Task: estimate the ωB97M-V/SMD//B3LYP-D4 result for the silicon nitride wet-etch step in which aqueous H₃O⁺ breaks the Si-N bond of the model cluster Si(NH₂)₂F-NHSiH₃ by acid hydrolysis (2 added explicit waters, c(etchant) = 1 mol/L, along the associative path) (remark: this method missed its lab check).
Answer: ΔG(separated reactants → reactant complex) at 25 °C -15.4 kJ/mol, first transition-state free energy referenced to the reactants at infinite separation (silicon–oxygen bond formation, 25 °C) -6.8 kJ/mol, ΔG(INT1, adduct) at 25 °C relative to separated reactants -22.4 kJ/mol, ΔG(TS2, 3 H transfers) vs. separated reactants at 25 °C -11.4 kJ/mol, second-intermediate free energy referenced to the free reactants (adduct, 25 °C) -81.3 kJ/mol and G_rel of the 3rd TS (Si-O bond-forming step, T = 25 °C, zero at separated reactants) -58.9 kJ/mol

Q: What does DLPNO-CCSD(T)/CBS//B3LYP-D4 plus ωB97M-V/SMD solvation give for F⁻-induced Si–Si bond scission in the silicon model cluster Si(OH)₃–SiH₃ in water (1 further explicit water, etchant at 1 mol/L, associative path) (remark: this method missed its lab check; with so few waters the separated reactants lie too high, so the etchant seems too reactive)?
A: The ΔG(separated reactants → reactant complex) at 25 °C is -14.4 kJ/mol, the first transition-state free energy referenced to the reactants at infinite separation (silicon–fluorine bond formation, 25 °C) is 5.3 kJ/mol, the free energy of the adduct intermediate relative to the isolated reactants at 25 °C is -14.3 kJ/mol, the free energy of the second transition state (Si–Si bond breaking with hydrogen transfer) with respect to the isolated reactants at 25 °C is -4.1 kJ/mol and the G(product complex) − G(separated reactants) at 25 °C is -118.8 kJ/mol.

Task: estimate the PBE0-D3(BJ)/SMD//B3LYP-D4 result for Ge-Ge bond cleavage in GeF₃-GeH₃ (a cluster model of germanium) by OH⁻ in aqueous solution (3 added explicit waters, c(etchant) = 1 mol/L, along the associative path) (remark: this method missed its lab check).
Answer: ΔG(separated reactants → reactant complex) at 25 °C 36.4 kJ/mol, free energy of the adduct intermediate relative to the isolated reactants at 25 °C -55.1 kJ/mol, Gibbs energy of the second transition state relative to the separated reactants (Ge-O forms, Ge-Ge breaks and H transfer, 25 °C) 78.9 kJ/mol and G(product complex) − G(separated reactants) at 25 °C -56.2 kJ/mol

Task: estimate the PBE0-D3(BJ)/SMD//B3LYP-D4 result for the Ge(GeH₃)(OH)₂-GeH₃/H2O etch reaction (germanium cluster model, Ge-Ge bond breaking, H₃PO₄-assisted, aqueous) (3 extra explicit H2O, [etchant] = 1 M, direct route, no adduct) (remark: this method missed its lab check).
Answer: ΔG(separated reactants → reactant complex) at 25 °C 4.8 kJ/mol, free energy at 25 °C of the bond-cleaved intermediate with a new group on the centre, relative to the isolated reactants 129.0 kJ/mol, ΔG(TS2, 2 H transfers) vs. separated reactants at 25 °C 131.7 kJ/mol and G(product complex) − G(separated reactants) at 25 °C 11.3 kJ/mol

Task: estimate the ωB97M-V/SMD//B3LYP-D4 result for the aqueous cleavage of the Ti-N bond of TiF3-NH2 (a cluster model of the oxidised surface of a nitride of Ti) by HF with H3O⁺ (3 further explicit waters, etchant at 1 mol/L, its parts already together, a path on which the metal first binds the new group) (remark: this method missed its lab check; includes the metal's uptake of water; the metal may hold too few waters).
Answer: ΔG(separated reactants → reactant complex) at 25 °C -100.2 kJ/mol, relative Gibbs energy of TS1 (Ti-F bond forming and H transfer, 25 °C, separated reactants taken as zero) -59.0 kJ/mol, ΔG(INT) relative to isolated reactants (bond unbroken, new metal-bound group other than H₂O, T = 25 °C) -127.2 kJ/mol, relative Gibbs energy of TS2 (Ti-N cleavage and H transfer, 25 °C, separated reactants = 0) -64.8 kJ/mol and G(product complex) − G(separated reactants) at 25 °C -175.3 kJ/mol

Task: estimate the ωB97M-V/SMD//B3LYP-D4 result for Si–N bond cleavage in Si(CH₃)₂(NH₂)-NHSiH₃ (a cluster model of SiCN) by H₃PO₄ in aqueous solution (3 added explicit waters, c(etchant) = 1 mol/L, along the associative path) (remark: this method missed its lab check).
Answer: ΔG(separated reactants → reactant complex) at 25 °C -15.9 kJ/mol, first transition-state free energy referenced to the reactants at infinite separation (silicon–oxygen bond formation, 25 °C) 12.4 kJ/mol, ΔG(INT1, adduct) at 25 °C relative to separated reactants -13.2 kJ/mol, G(TS2) − G(separated reactants) for H transfer at 25 °C 0.4 kJ/mol, second-intermediate free energy referenced to the free reactants (adduct, 25 °C) -36.9 kJ/mol and ΔG(TS3, Si–N cleavage) vs. separated reactants at 25 °C -26.9 kJ/mol

Task: estimate the r²SCAN-D4/SMD//B3LYP-D4 result for the aqueous cleavage of the Si-N bond of SiCl(OH)2-NHSiH3 (a cluster model of nitride with leftover Cl) by acid hydrolysis with H3O⁺ (3 added explicit waters, c(etchant) = 1 mol/L, along the associative path) (remark: this method missed its lab check).
Answer: ΔG(separated reactants → reactant complex) at 25 °C 29.4 kJ/mol, first transition-state free energy referenced to the reactants at infinite separation (silicon–oxygen bond formation, 25 °C) 56.6 kJ/mol, ΔG(INT1, adduct) at 25 °C relative to separated reactants 30.7 kJ/mol, G(TS2) − G(separated reactants) for H transfer at 25 °C 30.4 kJ/mol, second-intermediate free energy referenced to the free reactants (adduct, 25 °C) 6.6 kJ/mol and ΔG(TS3, Si–N cleavage) vs. separated reactants at 25 °C 35.5 kJ/mol

Task: estimate the r²SCAN-D4/SMD//B3LYP-D4 result for the aqueous cleavage of the Si-H bond of Si(AsH2)(SiH3)(OH)-H (a cluster model of silicon with arsenic) by water (3 additional explicit water molecules, pure water, associative mechanism) (remark: this method missed its lab check).
Answer: ΔG(separated reactants → reactant complex) at 25 °C 10.6 kJ/mol, free energy of TS1 with respect to the isolated reactants at 25 °C (Si–O formation with 2 H transfers) 81.9 kJ/mol, free energy of the adduct intermediate relative to the isolated reactants at 25 °C 81.7 kJ/mol, free energy of the second transition state (Si–H bond breaking and hydrogen transfer) with respect to the isolated reactants at 25 °C 77.6 kJ/mol and G(product complex) − G(separated reactants) at 25 °C -72.3 kJ/mol

Q: What does LC-ωPBE-D3(BJ)/SMD//B3LYP-D4 give for the aqueous-phase scission of the Si-C linkage by OH⁻ in the Si(OSiH₃)(OH)₂-CH₃ cluster representing an organosilicate low-κ dielectric (3 added explicit waters, c(etchant) = 1 mol/L, along the associative path) (remark: this method missed its lab check)?
A: The ΔG(separated reactants → reactant complex) at 25 °C is -0.7 kJ/mol, the relative Gibbs energy of TS1 (Si-O bond forming and H transfer, 25 °C, separated reactants taken as zero) is 62.9 kJ/mol, the free energy of the adduct intermediate relative to the isolated reactants at 25 °C is 35.1 kJ/mol, the ΔG‡(TS2) with respect to the separated reactants for Si–C scission with H transfer at 25 °C is 137.8 kJ/mol and the G(product complex) − G(separated reactants) at 25 °C is -94.2 kJ/mol.

Q: What does PBE0-D3(BJ)/SMD//B3LYP-D4 give for the aqueous cleavage of the Si-Si bond of SiH(OH)-Si on an edge of a ten-atom cage cut from silicon and capped with H, as on a (100) face (a cluster model of silicon) by water (3 further explicit waters, in pure water, direct path with no adduct) (remark: this method missed its lab check)?
A: The ΔG(separated reactants → reactant complex) at 25 °C is 5.8 kJ/mol, the Gibbs energy of the first transition state relative to the separated reactants (Si-O forms, Si-Si breaks and 2 H transfers, 25 °C) is 74.3 kJ/mol, the free energy at 25 °C of the bond-cleaved intermediate with a new group on the centre, relative to the isolated reactants is 68.8 kJ/mol, the ΔG(TS2, 2 H transfers) vs. separated reactants at 25 °C is 71.8 kJ/mol and the G(product complex) − G(separated reactants) at 25 °C is -47.5 kJ/mol.

Task: estimate the LC-ωPBE-D3(BJ)/SMD//B3LYP-D4 result for the aqueous cleavage of the Si-O bond of Si(OH)3-OB(OH)3⁻ (a cluster model of borosilicate glass) by acid hydrolysis with H3O⁺ (3 further explicit waters, etchant at 1 mol/L, associative path) (remark: this method missed its lab check).
Answer: ΔG(separated reactants → reactant complex) at 25 °C -14.7 kJ/mol, first transition-state free energy referenced to the reactants at infinite separation (silicon–oxygen bond formation, 25 °C) 45.0 kJ/mol, free energy of the adduct intermediate relative to the isolated reactants at 25 °C 37.0 kJ/mol, free energy at 25 °C of the transition state TS2 for Si–O cleavage with 2-fold H transfer relative to the reactants at infinite separation 46.3 kJ/mol and G(product complex) − G(separated reactants) at 25 °C -1.4 kJ/mol

Q: What does ωB97M-V/C-PCM//B3LYP-D4 give for the aqueous oxidation of the Si-Si bond of Si(OSiH3)(SiH3)(OH)-SiH3 (a cluster model of silicon with oxygen) by peracetic acid (reactants plus 3 explicit H2O, etchant conc. 1 M, multistep oxidative route) (remark: this method missed its lab check)?
A: The ΔG(separated reactants → reactant complex) at 25 °C is 25.7 kJ/mol, the free energy of TS1 with respect to the isolated reactants at 25 °C (Si–O formation with 3 H transfers) is 82.3 kJ/mol, the free energy of the adduct intermediate relative to the isolated reactants at 25 °C is 54.7 kJ/mol, the Gibbs free energy of TS2 (Si–O bond formation, Si–Si and O–O bond cleavage, 2 H transfers) relative to the separated reactants at 25 °C is 89.8 kJ/mol and the G(product complex) − G(separated reactants) at 25 °C is -529.7 kJ/mol.

Q: What does ωB97M-V/C-PCM//B3LYP-D4 give for SiGe oxide etching by HF₂⁻(aq) (cluster GeF₃-OSiH₃, Ge-O bond broken) (3 added explicit waters, c(etchant) = 1 mol/L, along the associative path) (remark: this method missed its lab check)?
A: The ΔG(separated reactants → reactant complex) at 25 °C is 40.1 kJ/mol, the ΔG(INT1, adduct) at 25 °C relative to separated reactants is -54.2 kJ/mol, the Gibbs free energy ΔG at 25 °C of the second transition state, in which the Ge–F bond forms and hydrogen is transferred, referenced to infinitely separated reactants is -47.7 kJ/mol, the second-intermediate free energy referenced to the free reactants (adduct, 25 °C) is -81.3 kJ/mol, the ΔG(INT3, adduct) vs. separated reactants at 25 °C is -92.0 kJ/mol and the Gibbs free energy of the fourth transition state (Ge-O bond cleavage) relative to the separated reactants at 25 °C is -46.6 kJ/mol.

Q: What does r²SCAN-D4/SMD//B3LYP-D4 give for HO₂⁻-mediated Ge–Ge bond oxidation of the Ge model cluster GeHF₂–GeH₃ in water (reactants plus 3 explicit H2O, etchant conc. 1 M, multistep oxidative route) (remark: this method missed its lab check)?
A: The ΔG(separated reactants → reactant complex) at 25 °C is 19.7 kJ/mol, the free energy of the adduct intermediate relative to the isolated reactants at 25 °C is -32.7 kJ/mol, the ΔG(TS2) vs. separated reactants (Ge–O formation, Ge–Ge and O–O scission, H transfer, 25 °C) is 0.6 kJ/mol and the G(product complex) − G(separated reactants) at 25 °C is -421.5 kJ/mol.

Task: estimate the PBE0-D3(BJ)/SMD//B3LYP-D4 result for the aqueous cleavage of the B-O bond of [B(OH)2F-OSiH3]⁻ (a cluster model of borosilicate glass) by water (3 further explicit waters, in pure water, dissociative path) (remark: this method missed its lab check).
Answer: ΔG(separated reactants → reactant complex) at 25 °C 6.4 kJ/mol, Gibbs energy of the first transition state relative to the separated reactants (B-O breaks, 25 °C) 58.7 kJ/mol, Gibbs free energy of the intermediate (bond cleaved, nothing in its place) relative to the separated reactants at 25 °C 27.6 kJ/mol, G(TS2) − ΣG(isolated reactants) for the B–O bond-forming step at 25 °C 53.4 kJ/mol and G(product complex) − G(separated reactants) at 25 °C 15.3 kJ/mol

Q: What does ωB97M-V/C-PCM//B3LYP-D4 give for the aqueous cleavage of the Ge-H bond of GeH(GeH3)(OH)-H (a cluster model of germanium) by HF2⁻ (3 further explicit waters, etchant at 1 mol/L, direct path with no adduct) (remark: this method missed its lab check)?
A: The ΔG(separated reactants → reactant complex) at 25 °C is 22.8 kJ/mol, the ΔG‡ vs. separated reactants (Ge–F formation, Ge–H cleavage, H transfer, 25 °C) is 119.1 kJ/mol and the G(product complex) − G(separated reactants) at 25 °C is -8.8 kJ/mol.

Q: What does LC-ωPBE-D3(BJ)/SMD//B3LYP-D4 give for NH₄⁺-assisted cleavage by F⁻ of the Si–O bond in a Si(OSiH₃)₂F-OSiH₃ cluster representing SiO₂ in water (3 additional explicit water molecules, 1 M preassociated etchant, associative pathway) (remark: this method missed its lab check)?
A: The ΔG(separated reactants → reactant complex) at 25 °C is 17.8 kJ/mol, the first transition-state free energy referenced to the reactants at infinite separation (silicon–fluorine bond formation, 25 °C) is 31.4 kJ/mol, the ΔG(INT1, adduct) at 25 °C relative to separated reactants is 11.0 kJ/mol, the G(TS2) − ΣG(isolated reactants) for the Si–O bond-forming step at 25 °C is 46.4 kJ/mol, the second-intermediate free energy referenced to the free reactants (adduct, 25 °C) is 38.2 kJ/mol and the G_rel of the 3rd TS (3 H transfers, T = 25 °C, separated reactants as reference) is 71.1 kJ/mol.

Q: What does ωB97M-V/SMD//B3LYP-D4 give for the aqueous-phase scission of the Si-C linkage by OH⁻ in the Si(OSiH₃)₃-CH₃ cluster representing an organosilicate low-κ dielectric (3 added explicit waters, c(etchant) = 1 mol/L, along the associative path) (remark: this method missed its lab check)?
A: The ΔG(separated reactants → reactant complex) at 25 °C is 38.1 kJ/mol, the first transition-state free energy referenced to the reactants at infinite separation (silicon–oxygen bond formation, 25 °C) is 59.6 kJ/mol, the free energy of the adduct intermediate relative to the isolated reactants at 25 °C is 21.1 kJ/mol, the ΔG‡(TS2) with respect to the separated reactants for Si–C scission with H transfer at 25 °C is 133.7 kJ/mol and the G(product complex) − G(separated reactants) at 25 °C is -104.8 kJ/mol.

Q: What does ωB97M-V/SMD//B3LYP-D4 give for the H₃PO₄-mediated splitting of the Sn–O bond in the Sn(OH)₃-OSi(OH)₃ cluster model of tin silicate in aqueous media (extra explicit waters: 3, etchant: 1 M, path: new group binds to the metal first) (remark: this method missed its lab check; includes the metal's uptake of water; the metal may hold too few waters; forms with a further bridge, which can be much lower, were left out)?
A: The ΔG(separated reactants → reactant complex) at 25 °C is -24.5 kJ/mol, the first transition-state free energy referenced to the reactants at infinite separation (tin–oxygen bond formation, 25 °C) is -3.5 kJ/mol, the Gibbs free energy of the first intermediate (bond intact, new non-water ligand on the metal) relative to the separated reactants at 25 °C is -69.8 kJ/mol, the ΔG(TS2, 2 H transfers) vs. separated reactants at 25 °C is -40.5 kJ/mol, the Gibbs free energy of the second intermediate (bond intact, new non-water ligand on the metal) relative to the separated reactants at 25 °C is -44.8 kJ/mol and the G(product complex) − G(separated reactants) at 25 °C is -53.7 kJ/mol.

Task: estimate the ωB97M-V/SMD//B3LYP-D4 result for the NH₃-aided aqueous reaction of water with the SiGe model cluster GeH₂(SiH₃)-SiH₃ that breaks the Ge–Si bond (3 extra explicit H2O, [etchant] = 1 M, direct route, no adduct) (remark: this method missed its lab check).
Answer: ΔG(separated reactants → reactant complex) at 25 °C 28.0 kJ/mol, free energy at 25 °C of the bond-cleaved intermediate with a new group on the centre, relative to the isolated reactants 142.8 kJ/mol, G(TS2) − G(separated reactants) for H transfer at 25 °C 154.4 kJ/mol and G(product complex) − G(separated reactants) at 25 °C 34.4 kJ/mol

Q: What does r²SCAN-D4/SMD//B3LYP-D4 give for the aqueous cleavage of the Si-O bond of Si(CH3)(OH)2-OSiH3 (a cluster model of a low-k organosilicate) by water (helped by H2PO4⁻) (3 further explicit waters, etchant at 1 mol/L, associative path) (remark: this method missed its lab check)?
A: The ΔG(separated reactants → reactant complex) at 25 °C is 8.3 kJ/mol, the free energy of the adduct intermediate relative to the isolated reactants at 25 °C is 76.0 kJ/mol and the G(product complex) − G(separated reactants) at 25 °C is 16.4 kJ/mol.

Task: estimate the r²SCAN-D4/SMD//B3LYP-D4 result for SiGe oxide etching by HF₂⁻(aq) (cluster Ge(OH)₃-OSi(OH)₃, Ge-O bond broken) (3 added explicit waters, c(etchant) = 1 mol/L, along the associative path) (remark: this method missed its lab check).
Answer: ΔG(separated reactants → reactant complex) at 25 °C -16.5 kJ/mol, first transition-state free energy referenced to the reactants at infinite separation (germanium–fluorine bond formation, 25 °C) 4.1 kJ/mol, free energy of the adduct intermediate relative to the isolated reactants at 25 °C -14.3 kJ/mol, relative Gibbs energy of TS2 (Ge-O cleavage and H transfer, 25 °C, separated reactants = 0) 3.3 kJ/mol and G(product complex) − G(separated reactants) at 25 °C -32.3 kJ/mol

Task: estimate the LC-ωPBE-D3(BJ)/SMD//B3LYP-D4 result for aqueous-phase Si–Br bond breaking by F⁻ attack on a SiH₂(SiH₃)–Br cluster representing silicon after halogen etching (3 added explicit waters, c(etchant) = 1 mol/L, along the associative path) (remark: this method missed its lab check).
Answer: ΔG(separated reactants → reactant complex) at 25 °C 34.0 kJ/mol, free energy of the adduct intermediate relative to the isolated reactants at 25 °C -22.3 kJ/mol and G(product complex) − G(separated reactants) at 25 °C -41.0 kJ/mol

Q: What does PBE0-D3(BJ)/SMD//B3LYP-D4 give for Si–N bond cleavage by aqueous OH⁻ in the silicon nitride cluster model Si(OH)₃-NHSiF₃ (3 added explicit waters, c(etchant) = 1 mol/L, along the associative path) (remark: this method missed its lab check)?
A: The ΔG(separated reactants → reactant complex) at 25 °C is -25.2 kJ/mol, the relative Gibbs energy of TS1 (Si-O bond forming and H transfer, 25 °C, separated reactants taken as zero) is 40.2 kJ/mol, the ΔG(INT1, adduct) at 25 °C relative to separated reactants is 11.3 kJ/mol, the G(TS2) − G(separated reactants) for H transfer at 25 °C is 57.0 kJ/mol, the second-intermediate free energy referenced to the free reactants (adduct, 25 °C) is 58.3 kJ/mol and the ΔG(TS3, Si–N cleavage) vs. separated reactants at 25 °C is 63.2 kJ/mol.

Q: What does PBE0-D3(BJ)/SMD//B3LYP-D4 give for the aqueous cleavage of the Zn-O bond of Zn(OH)(H2O)2-OIn(OH)2(H2O) (a cluster model of an oxide of In, Ga, Zn or Sn, such as IGZO or ITO) by HF with H3O⁺ (3 further explicit waters, etchant at 1 mol/L, its parts already together, a path on which the metal first binds the new group) (remark: this method missed its lab check; includes the metal's uptake of water; the metal may hold too few waters; forms with a further bridge, which can be much lower, were left out)?
A: The ΔG(separated reactants → reactant complex) at 25 °C is -85.5 kJ/mol, the first transition-state free energy referenced to the reactants at infinite separation (zinc–fluorine bond formation, 25 °C) is -66.8 kJ/mol, the ΔG(INT) relative to isolated reactants (bond unbroken, new metal-bound group other than H₂O, T = 25 °C) is -91.4 kJ/mol, the Gibbs free energy change ΔG on going from the separated reactants to the second TS (Zn–O scission) at 25 °C is -54.4 kJ/mol and the G(product complex) − G(separated reactants) at 25 °C is -77.7 kJ/mol.

Task: estimate the ωB97M-V/SMD//B3LYP-D4 result for the aqueous reaction between HF and SiCl₃-Cl that breaks the Si–Cl bond (3 added explicit waters, c(etchant) = 1 mol/L, along the associative path) (remark: this method missed its lab check).
Answer: ΔG(separated reactants → reactant complex) at 25 °C 34.7 kJ/mol, free energy of TS1 with respect to the isolated reactants at 25 °C (Si–F formation with 2 H transfers) 58.1 kJ/mol, free energy of the adduct intermediate relative to the isolated reactants at 25 °C -0.1 kJ/mol, Gibbs free energy change ΔG on going from the separated reactants to the second TS (Si–Cl scission) at 25 °C 11.7 kJ/mol and G(product complex) − G(separated reactants) at 25 °C -7.4 kJ/mol

Q: What does ωB97M-V/C-PCM//B3LYP-D4 give for hydrolysis of the Si–N bond in the silicon nitride cluster model Si(NH₂)₂F-NHSiH₃ by water in aqueous solution (4 additional explicit water molecules, pure water, associative mechanism) (remark: this method missed its lab check)?
A: The ΔG(separated reactants → reactant complex) at 25 °C is 21.8 kJ/mol, the first transition-state free energy referenced to the reactants at infinite separation (silicon–oxygen bond formation, 25 °C) is 48.4 kJ/mol, the ΔG(INT1, adduct) at 25 °C relative to separated reactants is 39.6 kJ/mol, the second-intermediate free energy referenced to the free reactants (adduct, 25 °C) is 63.2 kJ/mol, the ΔG(INT3, adduct) vs. separated reactants at 25 °C is -15.1 kJ/mol and the TS4 Gibbs energy ΔG referenced to the separate reactants at 25 °C (transfer of hydrogen) is 41.2 kJ/mol.

Q: What does ωB97M-V/SMD//B3LYP-D4 give for the aqueous cleavage of the Si-O bond of Si(OH)2F-OSi(OH)3 (a cluster model of SiO2) by water (helped by acetic acid) (3 added explicit waters, c(etchant) = 1 mol/L, along the associative path) (remark: this method missed its lab check)?
A: The ΔG(separated reactants → reactant complex) at 25 °C is -0.2 kJ/mol, the first transition-state free energy referenced to the reactants at infinite separation (silicon–oxygen bond formation, 25 °C) is 30.5 kJ/mol, the ΔG(INT1, adduct) at 25 °C relative to separated reactants is 27.8 kJ/mol, the ΔG(TS2, 2 H transfers) vs. separated reactants at 25 °C is 55.0 kJ/mol, the second-intermediate free energy referenced to the free reactants (adduct, 25 °C) is 45.0 kJ/mol and the ΔG(TS3, Si–O cleavage) vs. separated reactants at 25 °C is 47.6 kJ/mol.

Task: estimate the r²SCAN-D4/SMD//B3LYP-D4 result for Ge-Ge bond cleavage in GeH₂(OH)-GeH₃ (a cluster model of germanium) by OH⁻ in aqueous solution (3 added explicit waters, c(etchant) = 1 mol/L, along the associative path) (remark: this method missed its lab check).
Answer: ΔG(separated reactants → reactant complex) at 25 °C 7.4 kJ/mol, relative Gibbs energy of TS1 (Ge-O bond forming and H transfer, 25 °C, separated reactants taken as zero) 33.7 kJ/mol, ΔG(INT1, adduct) at 25 °C relative to separated reactants 30.9 kJ/mol, free energy of the Ge–Ge cleavage transition state TS2 at 25 °C relative to the reactants at infinite separation 69.7 kJ/mol, relative free energy of the bond-cleaved second intermediate bearing a new group on its center (25 °C, sum of isolated reactants set to zero) 50.6 kJ/mol and Gibbs energy ΔG of transition state 3 (hydrogen transfer step) with respect to infinitely separated reactants at 25 °C 62.2 kJ/mol

Task: estimate the DLPNO-CCSD(T)/CBS//B3LYP-D4 plus ωB97M-V/SMD solvation result for the wet-etch step in which aqueous HF₂⁻ cleaves the Ge-H bond of the Ge cluster model GeH(GeH₃)₂-H (3 extra explicit H2O, [etchant] = 1 M, direct route, no adduct) (remark: this method missed its lab check).
Answer: ΔG(separated reactants → reactant complex) at 25 °C 30.7 kJ/mol, ΔG‡ vs. separated reactants (Ge–F formation, Ge–H cleavage, H transfer, 25 °C) 154.1 kJ/mol and G(product complex) − G(separated reactants) at 25 °C 34.4 kJ/mol

Task: estimate the ωB97M-V/SMD//B3LYP-D4 result for hydrolysis of the Si–N bond in the silicon nitride cluster model Si(OH)₃-NH₂ by water in aqueous solution (4 additional explicit water molecules, pure water, associative mechanism) (remark: this method missed its lab check).
Answer: ΔG(separated reactants → reactant complex) at 25 °C 10.7 kJ/mol, relative Gibbs energy of TS1 (Si-O bond forming and H transfer, 25 °C, separated reactants taken as zero) 55.7 kJ/mol, ΔG(INT1, adduct) at 25 °C relative to separated reactants 54.8 kJ/mol, second-intermediate free energy referenced to the free reactants (adduct, 25 °C) -5.9 kJ/mol, ΔG(TS3, Si–N cleavage) vs. separated reactants at 25 °C 4.7 kJ/mol and G(product complex) − G(separated reactants) at 25 °C -23.0 kJ/mol

Q: What does LC-ωPBE-D3(BJ)/SMD//B3LYP-D4 give for the aqueous cleavage of the Si-N bond of Si(NH2)2(OH)-NHSiH3 (a cluster model of silicon nitride) by water (helped by NH4⁺) (3 added explicit waters, c(etchant) = 1 mol/L, along the associative path) (remark: this method missed its lab check)?
A: The ΔG(separated reactants → reactant complex) at 25 °C is 20.8 kJ/mol, the relative Gibbs energy of TS1 (Si-O bond forming and H transfer, 25 °C, separated reactants taken as zero) is 44.2 kJ/mol, the ΔG(INT1, adduct) at 25 °C relative to separated reactants is -6.1 kJ/mol, the G(TS2) − G(separated reactants) for H transfer at 25 °C is 11.0 kJ/mol, the second-intermediate free energy referenced to the free reactants (adduct, 25 °C) is -3.7 kJ/mol and the ΔG(INT3, adduct) vs. separated reactants at 25 °C is 0.1 kJ/mol.